harmonic transition-state theory on optB88-vdW//rev-vdW-DF2 run on reaction Mo(PhEt)2* → Mo(PhEt)* + PhEt* on Mo(321) precovered with 9.0 NH per nm², 1.67 nm² cell, PhEt: ethylbenzene (remark: the same calculation in rev-vdW-DF2 missed its lab check on clean surfaces' barriers; the saddle has no imaginary mode on a rigid slab; the layer rearranges into a higher form than its reference, and a lower one may exist; the search may have missed a lower arrangement of the layer; getting through the layer probably has a higher barrier; may be too fast, as any rise to the separated fragments isn't counted) finished: log10 of the rate constant of the forward reaction in s⁻¹ at 200 °C = 8.3, log10 of the rate constant of the forward reaction in s⁻¹ at 300 °C = 8.7, log10 of the rate constant of the forward reaction in s⁻¹ at 400 °C = 9.1, log10 of the probability of reaction per impinging gas molecule at 300 °C, provided the layer does not block it = -1.7
ωB97M-V/SMD//B3LYP-D4 run on reaction in water of the H2PO4⁻ anion with the silicon nitride model compound Si(NH2)2F-N(SiH3)2 to break the Si–N bond, plus 3 explicit H2O, etchant conc. 1 M, proceeding associatively (remark: this method missed its lab check; in ωB97M-V/SMD it lies below a neighboring minimum, so is no barrier from that side) finished: Gibbs free energy change at 25 °C from the separated reactants to transition state 4 (H-transfer step) = -26.5 kJ/mol
r2SCAN meta-GGA run on zincblende gallium(III) antimonide, Ga-on-Sb antisite defect next to a H interstitial, charge state -1 (remark: such values missed their lab check, which had only other elements; one k-point can split like atoms by about 0.3 eV) finished: initial-state chemical shift of the Sb 3d binding energy with respect to the defect-free host, averaged over 3 atoms located 4.7 Å from the center of the defect = -0.28 eV
B2GP-PLYP-D3(BJ)//ωB97X-D3(BJ) run on gas-phase dissociation BH(iPr)2 → BH(iPr) + iPr (remark: not checked against measurements) finished: 0 K bond dissociation energy = 4.05 eV
r2SCAN + one-dimensional multiphonon theory with HSE06 coupling run on wurtzite zinc monoxide (P6_3mc), Pb incorporated on the Zn sublattice, spin magnetic moments of 1 and 0 μB in charge states +1 and 0, respectively (remark: near or past the s-wave limit, so it only shows fast capture; such values missed their lab check badly, and real capture can be far faster) finished: direct NMP electron capture cross section, 300 K, charge state +1 = 1.7e-12 cm²
r2SCAN ΔSCF on r2SCAN+rVV10 geometries run on clean m-ZrO2(-111), Si atom (in C2H6ClSi; bonded to 2 C and Cl, and to O of the surface) of reacted SiMe2Cl2 (split into C2H6ClSi (on O and Zr) and Cl (on Zr)), adsorption density 0.75 nm⁻² (remark: its lab check passed, but had no case like this; other products may be lower) finished: Si 2p3/2 core ionization energy (relative to the vacuum level of the surface with no adsorbate, calibrated using one experimental peak) = 106.99 eV
TASK run on C interstitial near the 4H-SiC(11-20)/nitrided SiO2 interface, bonded to 1 C + 2 Si at q = +2 and to 4 Si at q = -2, 4H-SiC, 0.9 Å from interface 2 (remark: one site in one model; one charge is only metastable; the defect moves or rebonds away from this site; its depth differs with its charge; the same calculation in HSE06 missed its lab check) finished: +2/+1 CTL referenced to the 4H-SiC VBM = -0.47 eV
HSE06 hybrid DFT run on monoclinic hafnium dioxide, Ti incorporated on the Hf sublattice next to a N interstitial, charge 0, spin 1/2, about C1 symmetry, nucleus: N with 1 O at 1.32 Å, 1 Ti at 2.04 Å and 2 Hf at 2.24 to 2.45 Å, part of the defect and with the most spin (remark: this charge is never the stable one) finished: ¹⁴N HFC principal value Aii (lowest in magnitude) = -8.92 MHz, nitrogen-14 hyperfine interaction tensor eigenvalue with the middle absolute value = -13.8 MHz, largest-magnitude principal value of the ¹⁴N hyperfine tensor = 75.5 MHz, core contribution to A_iso(¹⁴N) = -29.9 MHz
r2SCAN meta-GGA run on hexagonal gallium mononitride, Al incorporated on the Ga sublattice next to Si incorporated on the Ga sublattice, charge +1, Cs symmetry, local vibrational mode: the 4th highest of 9 found about its light atoms, mainly a stretch of N-Si (remark: further local modes may be missing; may lie within the host's longitudinal optical band) finished: ²⁸Si→³⁰Si isotope shift of the harmonic frequency for the defect's Si atom = -3.4 cm⁻¹
r2SCAN+rVV10 run on uncovered (111) face of aluminum, band of the bend of CH bonded to two C and Ru (mixed with the bend of CH bonded to two C; the 2nd highest in wavenumber of 6 such; one mode per cell) at the reacting site after the step RuCp2 → Ru(C5H5)* + C5H5*, simulation cell of 1.1 nm² (remark: not checked against measurements; the product may have lower forms) finished: IR intensity per cell from the dynamic dipole normal to the surface = 0.0 km/mol
G0W0@ωB97X-D3(BJ)//ωB97X-D3(BJ) run on gaseous Ru(iPrCp)2, name: bis(isopropylcyclopentadienyl)ruthenium (remark: not checked against measurements) finished: binding energy of the occupied level numbered 7 from the HOMO, degenerate sets counted once = 12.9 eV, binding energy of the occupied level numbered 8 from the HOMO, degenerate sets counted once = 13.2 eV, binding energy of the occupied level numbered 9 from the HOMO, degenerate sets counted once = 13.5 eV, binding energy of the occupied level numbered 10 from the HOMO, degenerate sets counted once = 13.7 eV, binding energy of the occupied level numbered 11 from the HOMO, degenerate sets counted once = 14.1 eV, binding energy of the occupied level numbered 12 from the HOMO, degenerate sets counted once = 14.6 eV
r2SCAN ΔSCF on r2SCAN+rVV10 geometries run on a-Al2O3 functionalized with OH at 7.2 groups/nm², F atom (bonded to Cl; one of 2 alike) of intact adsorbed ClF3, adsorption density 0.90 nm⁻² (remark: not checked against measurements; one small patch, and a learned potential made the glass; the surface is metastable, as it has a lower form; at best metastable, as a reacted form is lower) finished: initial-state contribution to the F 1s core-level shift relative to F bonded to Cl in gaseous ClF3, a mean over 2 such atoms = -0.87 eV
r2SCAN meta-GGA run on lead zirconate titanate 50/50 (R3m), Co interstitial (remark: this charge state isn't settled) finished: Bader charge of the Co atom in charge state -1 = 0.21 e
optB86b-vdW on r2SCAN geometries run on molybdenum hemicarbide (Pbcn), Be incorporated on the C sublattice (remark: not checked against measurements) finished: heat of solution of beryllium (references: bulk Be, diamond-phase carbon) = 2.01 eV
PBE0-D3(BJ) on r2SCAN+rVV10 geometries run on vitreous GeS2, reaction S-S + H2O → S-OH + H-S of one molecule with one S-S bond, at the bond with the lowest-energy activated complex found (remark: barely checked against measurements; a learned potential made the glass; probably about 0.2 eV too low, to judge by coupled cluster on molecules) finished: E_act with respect to the molecule's most favorable state next to the bond = 2.28 eV
r2SCAN on HSE06 geometries run on alpha-quartz silicon(IV) oxide, S incorporated on the O sublattice next to a missing Si atom, defect charge -1, electron spin 1/2, point symmetry ~C1 (remark: this charge is never the stable one) finished: net spin magnetization summed over all O sites = 0.42 electrons, net spin magnetization summed over all S sites = 0.56 electrons, net spin magnetization summed over all Si sites = 0.02 electrons